DFT results

Calculations on hexagonal ordered PtSb0.75As0.25 (P-6m2) with r2SCAN yield an electrons per atom (filled shells, As 4s) of 1.8, a band centre from the Fermi level (filled shells, As 4s) of -11.18 eV, an electrons per atom (filled shells, As 4p) of 3.4 and a band centre from the Fermi level (filled shells, As 4p) of -4.07 eV.

Calculations on hexagonal Ba3OsN3 (P63/m) with r2SCAN shifted to the HSE06 gap yield a computed onset above band gap of 0.05 eV, an onset of direct absorption at 10 per μm of 0.61 eV, a direct absorption at 589 nm of 12 per μm and an efficiency of an ideal solar cell 0.5 μm thick by direct absorption of 13.9 %.

With r2SCAN, we obtain for tetragonal Sc4CoAu3 (P4/mmm) a magnetic moment of 0.09 μB per atom.

Calculations on tetragonal MnZn2Ga (P4/mmm) with r2SCAN yield a volume of 14.0 Å³ per atom.